rev-vdW-DF2 run on surface fragment Al(Me-amd)(C₂H₅)₂ on the Al/Sc-terminated (111) face of Al₃Sc, Me-amd: N,N'-dimethylacetamidinate (remark: this method missed its lab check) finished: adsorption energy, with more negative values meaning stronger binding = -1.44 eV, E_form using solid Al and CH₄, NH₃ and H₂ gases as references = 4.69 eV
RPBE//rev-vdW-DF2 run on scission of surface-bound Al(CH₂CHCH₂)(CH₃) into surface-bound Al(CH₃) and CH₂CHCH₂ on the Al/Co termination of CoAl(110) (remark: this method puts whole depositions too far uphill) finished: reaction energy relative to isolated adsorbed species, without coadsorbate interactions = -0.30 eV
PBEsol ΔSCF on HSE06 geometries run on Hf0.5Zr0.5O2/SiO2 on Si(001), O atom (bonded to 1 Si at 1.63 Å, 1 Hf at 2.17 Å and 1 Zr at 2.21 Å; 0.5 Å into the amorphous SiO2 from the SiO2/Hf0.5Zr0.5O2 interface nearest the channel's upper face) in a stack (remark: atoms' shifts narrowly missed their lab check; one small model of the interface; a final state kept from drawing electrons into an empty level) finished: O 1s core-level shift (CLS) from the average BE inside the amorphous SiO₂ covering the channel's upper face = -0.66 eV, initial-state contribution to the O 1s core-level shift relative to the mean line position inside the amorphous SiO₂ on the upper face of the channel = -0.01 eV, O 1s CLS, final-state part (ref. mean line inside a-SiO₂ on top channel face) = -0.65 eV
a mean-field microkinetic model on rev-vdW-DF2 (worse than guessing on published processes) run on thermal ALD of RhSi on Si-terminated MnP-type RhSi(011) (axes b < a < c) from [RhCl(CO)2]2, then SiH3N(CH3)2, doses: 10 Pa for 2 s then 100 Pa for 10 s, with 5 s purges (remark: this model missed its lab check; growth from the precursor alone may be false; the model has no sink for the precursor's carbon, so any that stays limits growth; some by-products' volatility is assumed; saturation is unsure, as dense layers rebuild the surface; self-limited growth; the amount may depend on the film's assumed reach) finished: net per-cycle Rh growth at 300 °C = 27 atoms/nm², net per-cycle Si growth at 300 °C = 36 atoms/nm²
LAK on r2SCAN geometries run on amorphous In-Ga-Zn-O (In:Ga:Zn = 1:2:1), H atom (neighbours Zn at 1.94 Å (which has 4 O); nearest O at 2.18 and 2.59 Å) with the most spin in its sphere at interstitial H (charge 0; as H on metal; nearest metals Zn at 1.9 Å, Ga at 2.7 Å, Ga at 3.0 Å, Ga at 3.2 Å and Zn at 3.4 Å) (remark: a learned potential made the glass; the structure isn't a minimum in HSE06; this form is never the stable one in HSE06) finished: one-third of the trace of the ¹H hyperfine tensor = 1155 MHz, ¹H HFCC (smallest-magnitude principal component) = 1153 MHz, second-strongest principal hyperfine coupling to the hydrogen-1 nucleus = 1156 MHz, principal value of A(¹H) with the largest magnitude = 1156 MHz
LAK on r2SCAN geometries run on heavily doped InGaZnO₄ (R3m) in which 1.4×10²¹ tantalum atoms per cm³ replace 11.1% of the gallium atoms, crystal with separate Ga and Zn layers, neutral dopants in a periodic supercell, undoped r2SCAN lattice parameters, without SOC (remark: not checked against measurements) finished: Fermi level position above the CBM (pristine host, same electron density, compensating jellium) = 1.855 eV
DFT (LDA) run on Li-In co-doped wurtzite ZnO with 8.33% Li and 8.33% In on the cation sites, stress-free, Zn₄₀Li₄In₄O₄₈ SQS supercell, one configuration, monodomain (remark: not checked against measurements; the gap is narrow, which makes responses unsure) finished: stiffness coefficient C11 = 196 GPa, stiffness coefficient C12 = 121 GPa, stiffness coefficient C13 = 103 GPa, stiffness coefficient C33 = 180 GPa, stiffness coefficient C44 = 35 GPa
DFT-r2SCAN run on CuAu-I ordered GaInAs₂, indium antisite on the arsenic site (In_As), In and Ga in alternate (001) planes (the real alloy is mostly random), charge 0, atom: As with 2 Ga at 2.51 Å and 2 In at 2.69 to 2.74 Å, 3.9 Å from the defect finished: As Bader charge q (ground state) = -0.68 e, As Bader charge variation ΔQ with respect to the perfect lattice = 0.01 e
harmonic transition-state theory on optB88-vdW//rev-vdW-DF2 run on loss of one H atom from adsorbed NH₂NH to the Rh(211) surface, leaving NH₂N* and H* (remark: the same calculation in rev-vdW-DF2 missed its lab check on barriers) finished: 200 °C forward rate constant, log10(k/s⁻¹) = 4.3, 300 °C forward rate constant, log10(k/s⁻¹) = 6.2, 400 °C forward rate constant, log10(k/s⁻¹) = 7.6, 300 °C reverse rate constant per site at unit coverages, log10(k/s⁻¹) = 3.5
PBEsol ΔSCF on r2SCAN+rVV10 geometries run on H-terminated Si(110) (one H per top-layer Si atom), surface Si atom (bonded to 3 Si, and to C of the adsorbate; level with the adsorbate-free surface's top heavy atom) beside reacted CF2 (turned into CHF2 (with H from the slab, on Si)), coverage 0.80 × 10¹⁴ cm⁻² (remark: other products may be lower) finished: Si 2p3/2 XPS peak position on a binding-energy scale zeroed at the adsorbate-free surface's vacuum level and calibrated with one measured line = 104.28 eV, silicon 2p3/2 core-electron binding energy shift (ΔCEBE) from the same level in the substrate = 0.25 eV
LAK on r2SCAN geometries run on reduced-density amorphous InGaZnO₄ (ρ = 4.75 g cm⁻³), H atom (neighbours In at 2.30 Å (which has 5 O); nearest O at 2.24 and 2.29 Å) with the most spin in its sphere at interstitial H (charge 0; as H on metal; nearest metals In at 2.3 Å, In at 2.5 Å, In at 2.6 Å, Ga at 2.7 Å and In at 2.8 Å) (remark: a learned potential made the glass; the structure isn't a minimum in HSE06; this form is never the stable one in HSE06) finished: integrated s spin density within the atom's PAW sphere = 0.302 electrons
ωB97M-V/SMD//B3LYP-D4 run on the aqueous cleavage of the Si-Si bond of SiHF-Si on an edge of a ten-atom cage cut from silicon and capped with H, as on a (100) face (a cluster model of silicon) by HF2⁻, 3 further explicit waters, etchant at 1 mol/L, associative path (remark: this method missed its lab check; no saddle was found, so a constrained structure stands in for it) finished: electronic energy of the first saddle point (Si–F bond formation) measured from the separated reactants = -16.5 kJ mol⁻¹
PBEsol on rescaled r2SCAN geometries run on Al (Fm3̄m, cubic), interstitial B paired with interstitial O, 108-site cell, pair separation 4.42 Å, no common host neighbours, B with 6 and O with 4 Al neighbours (remark: not checked against measurements; takes r2SCAN's k-mesh correction, which is too large for this functional) finished: Eb (positive if bound) = -0.022 eV
r2SCAN+rVV10 run on Ca-Ti co-doped wurtzite GaN with 16.7% Ca and 16.7% Ti on the cation sites, (0001) thin film under +2% biaxial strain, one quasirandom Ga₃₂Ca₈Ti₈N₄₈ supercell finished: mean Z* of N normal to the c axis = -2.80 e, average Born effective charge of N, ∥ c = -2.93 e
DFT-HSE06 run on beta-Si₃N₄ (P6₃/m, hexagonal), carbon substitutional on silicon paired with an aluminum substitutional on silicon (C_Si–Al_Si), charge 0, spin 1/2, about C1 symmetry, nucleus: Al with 4 N at 1.81 to 1.93 Å, part of the defect, 3.33 Å from the atom with the most spin (remark: the isotropic part lacks core polarization) finished: ²⁷Al isotropic hyperfine coupling constant = -4.15 MHz, axial part b of the aluminum-27 hyperfine interaction (A∥ = A_iso + 2b) = 0.47 MHz
LAK on r2SCAN geometries run on InGaZnO₄ (space group R3m) with 4% Sn substitution on the Ga sublattice (4.9×10²⁰ cm⁻³), crystal with separate Ga and Zn layers, neutral dopants in a periodic supercell, undoped r2SCAN lattice parameters, without SOC (remark: not checked against measurements) finished: band velocity at the Fermi surface normalized to the undoped band's (corrected for the dopant array's band folding) = 1, unfolded spectral weight at the Fermi wave vector kF = 95 %, Sn band character at EF = 3.4 %, fraction of the band on the replaced host atom prior to doping, at the Fermi surface = 0.7 %